Computed values

Compound, Case, Theory, Mixing energy relative to isostructural Ge₂AsP and Si₂AsP sheets [meV atom⁻¹]
SiGe5As3P3, sheet, PET-OMat-S (machine-learned potential), 5.110